crystal; symmetry; case; method; result
RhSi2; Fm-3m; -; RPA@r²SCAN; formation energy -0.4 eV/atom
KNaAl2Po3Te; C2, no. 5; -; PET-MAD-S 1.6 (machine-learned potential); formation energy -0.7 eV/atom
SrPt2ZnIn; I-4m2; -; PBEsol; formation energy -0.6 eV/atom
ordered In0.2Ga0.8As0.4Sb0.6; Imm2, no. 44; under biaxial strain of +1% in the (001) plane; r2SCAN; "a-axis lattice constant 4.304 Å; lattice parameter b 21.57 Å; cell parameter along the c axis 5.982 Å; density ρ 5.435 g/cc; average nearest-neighbor distance ⟨d_NN⟩ 2.554 Å; shortest center-to-vertex distance in the As coordination polyhedron 2.466 Å"